DFT results

We ran DFT-r2SCAN on ZnNbF6 [Fm-3m] (under biaxial strain of -0.5% in the (001) plane) and found that its calculated bandgap energy is 0.00 eV.
When Al3NiRu [P3m1] is calculated with DFT-r2SCAN, the C33 is 299.2 GPa, the C44 is 69.99 GPa, the VRH Poisson's ratio is 0.297, the longitudinal sound speed in the polycrystalline material is 6.625 km s⁻¹, the aggregate shear-wave velocity V_S is 3.558 km s⁻¹ and the elastic Debye temperature θ_D is 484.5 K.